Calculated properties

Compound  System  Functional  Remark  Segregation energy from a substitutional site in bulk W (negative if bound) [eV]
Mo at the Σ9 (114)[1-10] symmetric tilt grain boundary in bcc W  substituting on the most open W site, one solute atom per 0.85 nm²  r2SCAN  this method missed its lab check  -0.20